Computed values

[ωB97M-V//r2SCAN+rVV10] Me2S adsorbed on α-cristobalite SiO2(101) with 4.9 single silanols per nm², molecularly adsorbed at 0.61 per nm² (remark: the same calculation in r2SCAN+rVV10 missed its lab check): E_slab+ads − E_slab − E_ads,free = -0.59 eV
[RPBE] SiH2/RuAl(110), clean surface, molecularly adsorbed at 1.00 per nm² (remark: the same calculation in r2SCAN+rVV10 missed its lab check; at best metastable, as a reacted form is lower in r2SCAN+rVV10): E_slab+ads − E_slab − E_ads,free = -3.49 eV